First-principles data

| compound | space group | system | functional | remark | result |
|---|---|---|---|---|---|
| Pt$_5$Cu | P4/mmm, tetragonal | neutral O in an interstitial position, periodic cell with 24 atoms | DFT (PBEsol) | - | DOS within ~0.4 eV of E$_F$ 1.280 states/eV per atom |
| Hf6Fe5Rh | C2/m | - | DFT (PBEsol) | - | cell parameter a 7.661 angstrom; cell parameter along the b axis 13.23 angstrom; c lattice constant 4.415 angstrom |
| KCuH$_2$ | C2/m, monoclinic | (110) facet, 4.2 Å slab | DFT-LDA | doubtful: it includes the strain energy of another functional's geometry | E$_{surf}$ 0.65 J/m^2 |
| CoNi$_2$Cu | P4/mmm, tetragonal | (110) facet, 7.0 Å slab | HSE06 hybrid DFT | doubtful: the cells may be in different spin or electronic states, so their differences needn't come from the stated change | total magnetic moment per atom 0.89 Bohr magnetons per atom |